crystal & case & functional & remark & transition level above valence band of monoclinic ZrO2 (+1/0) [eV] \\
\hline
H interstitial near the m-ZrO2(001)/a-SiO2 interface & d = 6.8 Å from interface 2 into a-SiO2, bonding: 1 O (q = +1), 1 Si (q = -1) & DFT (r2SCAN) & one site in one model; a metastable level in HSE06; its depth differs with its charge; the same calculation in HSE06 missed its lab check & 4.08 \\